formula & space group & case & functional & remark & pressure derivative of the (+1/0) level position above the valence-band maximum [meV/GPa] & linear pressure coefficient of E$_{CBM}$ − ε(+1/0) [meV/GPa] \\
\hline
α-quartz SiO2 & P3221 & C on O's site next to N on O's site, in its lowest form at each charge & DD-r2SCAN & depends on the cell's size; not checked against measurements & 53 & 76 \\